- a Σ3(112) grain boundary in W with S in hole 1: DFT-r2SCAN grain boundary excess volume 1.12 Å, grain boundary specific resistivity 2.147 fΩ m²
- Cu Σ13(320) GB + C_i (site 2): DFT-r2SCAN grain boundary excess volume 0.418 Å, grain boundary specific resistivity 0.643 fΩ m²
- Ir Σ9(221) GB with F segregated to the spacious substitutional site: DFT-r2SCAN grain boundary excess volume 0.748 Å, grain boundary specific resistivity 0.839 fΩ m²
- (11-22) GB in Ru: DFT-r2SCAN grain boundary excess volume 0.133 Å, grain boundary specific resistivity 0.403 fΩ m²